DFT results

Ca₂Ga₂Sr(100) surface in P4/mbm, 12.3 Å film
functional: v2-sregTM
remark: doubtful
density of states within about 0.2 eV of the Fermi level: 0.874 states/eV per atom

Ni₁₂P₅ in P-1, neutral missing nickel atom (12-fold site), 34-atom cell
functional: LDA
density of states within about 0.4 eV of the Fermi level: 0.552 states/eV per atom

CaMnO₆Si₂ in C2/c, vanadium substitutional on silicon, 1 in 8
functional: HSE06
remark: not the ground state
theoretical widest gap near the Fermi level: 2.625 eV
theoretical gap between filled and empty levels: 2.625 eV
net spin moment of the cell: 21 μB
largest spin moment on one atom: 4.399 μB

Au₂PtZn in I-4m2
functional: PBEsol
lattice constant a: 3.995 Å
lattice constant c: 7.838 Å

ordered In₀.₇₅Ga₀.₂₅As(11-20) surface in P3m1, 6.3 Å film
functional: r2SCAN+D4
ionization potential: 5.46 eV

CrMo₂W(110) surface in P4mm, 6.5 Å film
functional: r2SCAN
work function: 4.78 eV

ordered Sb₂Se₁.₅Te₁.₅ in Cm, 2D slab, 2 layers
functional: r2SCAN+rVV10
remark: doubtful
ionization potential: 5.18 eV

HoOF in R-3m, (0001) surface, 6.3 Å film
functional: HSE06
magnetic moment: 1.33 μB/atom